Computed values

Formula, Symmetry, System, Method, Conduction band minimum below the vacuum level [eV]
Ba6Ni5O15, R32, "(10-11) surface, ending in O over BaNi, from the bulk band edges", r2SCAN+U, 2.83
PdGeSeS2 (001) surface, "C2/m, monoclinic", "S termination above Ge, from the bulk band edges", DFT-HSE06, 4.52